DFT results

[HISS] H interstitial in 3:2:1 (In:Ga:Zn) amorphous In-Ga-Zn oxide, model 2 (174 atoms/cell), Fermi level at EC, reservoir ½H2 (remark: a learned potential made the glass; not checked against measurements; includes a lasting rearrangement of the glass): formation energy at the energetically preferred site for a hydroxyl beside a pair of trapped electrons, net charge -1 = -0.68 eV
[DD-PBE0] interstitial H in amorphous InGaZnO4 of low density (4.75 g/cm³), 168-atom sample no. 7, Fermi level at the conduction band minimum, against ½H2 (remark: a learned potential made the glass; not checked against measurements; includes a lasting rearrangement of the glass): formation energy at the energetically preferred site for a hydroxyl beside a pair of trapped electrons, net charge -1 = -1.32 eV